{"compound": "B2 VRu", "space_group": "Pm-3m", "method": "DFT (r2SCAN)", "elastic stiffness constant C11 [GPa]": 376, "elastic stiffness constant C12 [GPa]": 187, "elastic stiffness constant C44 [GPa]": 103}
{"compound": "Sr5AuZn2", "space_group": "#140", "method": "DFT (r2SCAN)", "elastic stiffness constant C11 [GPa]": 41.7, "elastic stiffness constant C12 [GPa]": 17.3, "elastic stiffness constant C13 [GPa]": 16.6, "elastic stiffness constant C33 [GPa]": 40.3, "elastic stiffness constant C44 [GPa]": 10.4, "elastic stiffness constant C66 [GPa]": 11.1}